First-principles data

Formula  Symmetry  Case  Method  Surface energy [J/m^2]
ZnGa₂SiP₄  I4̄2m, #121  (110) slab  r2SCAN meta-GGA  0.95